DFT results

| Formula | Symmetry | Functional | Result |
|---|---|---|---|
| Bi$_{2}$CuF$_{12}$ | P$\bar{1}$ | r2SCAN+rVV10 | elastic constant (C11) 45.0 GPa; elastic constant (C12) 15.1 GPa; elastic constant (C13) 16.0 GPa; elastic constant (C22) 74.7 GPa; elastic constant (C23) 20.5 GPa; elastic constant (C33) 45.7 GPa |
| Rb$_{2}$BaPu$_{2}$O$_{7}$ | I4/mmm | r2SCAN | volume 17.8 Å³ per atom |
| ZrP2O7 | P21/c | r2SCAN | field gradient Vzz (Zr) -1.46 ×10²¹ V/m²; field gradient's asymmetry (Zr) 0.72; quadrupole coupling size (Zr) 6.21 MHz; highest NQR line (Zr) 1.72 MHz |
| EuBiV$_{2}$O$_{8}$ | I$\bar{4}$m2 | r2SCAN | electron mass (along c) 16 m_e |